Crystal, Space group, Case, Theory, Remark, Work function Φ [eV]
(10-10) Ga₂InN₃ surface, P-3m1, t_film = 10.7 Å, DFT-PBEsol, -, 3.44
ZrSeTe, P3m1, "freestanding sheet, 2-layer-thick film", DFT (r2SCAN), doubtful, 4.98